Calculated properties

compound  symmetry  case  method  result  observed
Li<sub>5</sub>TaSe<sub>5</sub>  C2/m, monoclinic  -  MACE-MPA-0 (machine-learned potential)  Hill-averaged shear modulus G<sub>H</sub> 16.10 GPa; VRH Young's modulus 41.53 GPa; Poisson's ratio from the Hill-averaged bulk and shear moduli 0.289; v<sub>L</sub> (polycrystal) 3.547 km s⁻¹; polycrystalline shear wave velocity 1.931 km s⁻¹; Debye temperature Θ<sub>D</sub> from the average sound velocity 231.2 K  -
aluminium nitride  P6<sub>3</sub>/mmc, hexagonal  -  GW (G0W0@PBE)  calculated band gap E<sub>g</sub> 6.36 eV  AlN (adamantine, P63mc): band gap = 6.2 eV (300 K)
BaSr3F8  C2/m  -  PET-MAD-S 1.6 (machine-learned potential)  atomic volume 17.1 Å3/atom  -
ilmenite NaSbO3  R-3  +1% biaxial strain in the (0001) plane  PBEsol  electron effective mass 0.38 m_e  -